Calculated properties

Within r2SCAN meta-GGA, SrPt2Al2 in No. 139 is found to have a bulk modulus of 97 GPa.

Within r2SCAN+rVV10 with HSE06 band edges, the PtS(101)/SrO(100) heterointerface is found to have a valence offset (film less substrate) of 1.46 eV and a conduction offset (film less substrate) of -1.75 eV.

Pnma ThS2(011) on P4mm BaTiO3(110) was studied in r2SCAN+rVV10 with HSE06 band edges, where its valence offset (film less substrate) equals 1.90 eV and its conduction offset (film less substrate) equals 0.261 eV.

monolayer TiS3 on Pt3Sn(111) was studied in r2SCAN+rVV10 with HSE06 band edges (remark: the sheet didn't stay whole; this method failed a lab check: a barrier's change between two contacts, against spectra), where its electron barrier equals 0.182 eV and its hole barrier equals 0.934 eV.

a TiGa3(001)/cubic ZnS(100) junction was studied in r2SCAN+rVV10 (remark: this method failed a lab check: work of separation), where its work of separation equals 1.76 J/m².

R-3 ZnPtF6(01-12) on R-3c GaF3(01-12) was studied in r2SCAN+rVV10, where its work of separation equals 1.46 J/m², its shortest distance across equals 1.96 Å and its interface dipole equals -1.01 eV.

Fe3Tc on amorphous Al2O3 was studied in r2SCAN meta-GGA (remark: a learned potential made the glass; this method failed a lab check: effective work function on HfO₂), where its effective work function equals 4.32 eV.

Within r2SCAN+rVV10, Cmcm AgCuS(010) on Pm-3m RbGeI3(110) is found to have a work of separation of 0.495 J/m², a shortest distance across of 2.62 Å and an interface dipole of 1.02 eV.

a cubic CdSe(110)/K2S(111) junction, lattice match 4 was studied in r2SCAN+rVV10, where its work of separation equals 0.332 J/m², its shortest distance across equals 2.54 Å and its interface dipole equals 2.13 eV.

Within r2SCAN+rVV10 with HSE06 band edges, a bilayer with CaI2 on top of WSi2N4 is found to have an electron barrier from the lower sheet into the upper of 0.512 eV.

a ZnGa2O4(110)/cubic CdSe(110) junction was studied in r2SCAN+rVV10, where its work of separation equals 0.963 J/m², its shortest distance across equals 2.25 Å and its interface dipole equals 0.254 eV.

Within r2SCAN+rVV10, a Pt(100)/Sc2S3(111) junction (remark: this method failed a lab check: work of separation) is found to have a work of separation of 2.04 J/m².

the ZrNBr homobilayer was studied in r2SCAN+rVV10, where its work of separation equals 0.259 J/m², its shear stiffness equals 10.0 GPa/nm and its gap between the layers' outermost nuclei equals 3.24 Å.

Within r2SCAN+rVV10, a HoAuSn(110)/AlGaAs2(112) [zincblende (110)] junction is found to have a work of separation of 1.48 J/m², a shortest distance across of 2.57 Å and an interface dipole of -0.514 eV.

a Na(100)/TaNi2(001) junction was studied in r2SCAN+rVV10, where its work of separation equals 1.82 J/m², its shortest distance across equals 2.97 Å and its contact potential equals -2.51 eV.

Within r2SCAN meta-GGA, the BP(001)–Al interface is found to have an interface energy of 1.32 J/m².

a bilayer with HfSSe on top of Mo0.75W0.25S2 was studied in HSE06 with r2SCAN's spin-orbit shift, where its computed lower sheet's gap equals 2.06 eV and its computed upper sheet's gap equals 1.41 eV.

a Ge2As2Te5(0001)/InP(111)B junction was studied in r2SCAN+rVV10, where its work of separation equals 0.450 J/m², its shortest distance across equals 3.06 Å and its interface dipole equals -0.313 eV.

a Pt2Ge(10-11)/NiSi2(111) junction was studied in r2SCAN+rVV10, where its work of separation equals 3.02 J/m², its shortest distance across equals 2.32 Å and its contact potential equals 0.460 eV.

Within r2SCAN meta-GGA, Zr solute in Pt at 550 K is found to have a segregation energy at the deepest site of -0.367 eV and a volume added per dissolved atom of 4.29 Å³.

Within r2SCAN+rVV10, a MgO(100)/BaPbO3(121) junction is found to have a work of separation of 0.775 J/m², a shortest distance across of 2.07 Å and an interface dipole of -0.777 eV.

Within r2SCAN+rVV10, a ferroelectric orthorhombic HfO2(100)/Ge2As2Te5(0001) junction is found to have a work of separation of 0.183 J/m², a shortest distance across of 3.06 Å and an interface dipole of 0.379 eV.

LaYO3 in No. 73 was studied in r2SCAN meta-GGA, where its net magnetic moment equals 0.0 μB per atom.

Fm-3m SrS(100) on Fm-3m PbS(100), fit 2 was studied in r2SCAN+rVV10 with HSE06 band edges, where its valence offset (film less substrate) equals -1.21 eV and its conduction offset (film less substrate) equals 1.76 eV.

In0.5625Ga0.4375As0.375P0.625/In0.9375Ga0.0625As0.5P0.5 on InP(001) was studied in HSE06 + SOC, where its electron barrier from the first layer into the second equals -0.206 eV, its hole barrier from the first layer into the second equals -0.0181 eV, its computed first layer's gap equals 1.08 eV and its computed second layer's gap equals 0.854 eV.

Within r2SCAN+rVV10 with HSE06 band edges, the MgBr2(0001)/InGaO3(10-10) heterointerface, lattice match 3 is found to have a valence offset (film less substrate) of -0.837 eV and a conduction offset (film less substrate) of 1.33 eV.

the CrI3(0001)/ZrSiO4(100) heterointerface was studied in r2SCAN+rVV10 with HSE06 band edges, where its valence offset (film less substrate) equals 3.08 eV and its conduction offset (film less substrate) equals -1.93 eV.

Within r2SCAN+rVV10 with HSE06 band edges, the Ta3AlC2(0001)/CaCN2(01-12) interface (remark: this method failed a lab check: a barrier's change between two metals on one substrate) is found to have an electron barrier of 2.45 eV and a hole barrier of 2.40 eV.

a TiSe2(0001)/Cu2GeS3(010) junction, lattice match 2 was studied in r2SCAN+rVV10 (remark: this method failed a lab check: work of separation), where its work of separation equals 0.228 J/m².

the GdSb(100)/PbS(100) interface, lattice match 2 was studied in r2SCAN+rVV10 with HSE06 band edges (remark: this method failed a lab check: a barrier's change between two metals on one substrate; 4f levels left out), where its hole barrier equals 0.440 eV.

Within r2SCAN+rVV10 with HSE06 band edges, the Mg(0001)/BaTiF6(11-20) interface (remark: this method failed a lab check: a barrier's change between two metals on one substrate) is found to have an electron barrier of 0.513 eV and a hole barrier of 6.12 eV.

a BaMg2Bi2(0001)/ScAlN2(010) [wurtzite (10-10)] junction, lattice match 2 was studied in r2SCAN+rVV10, where its work of separation equals 1.66 J/m², its shortest distance across equals 2.04 Å and its interface dipole equals 1.29 eV.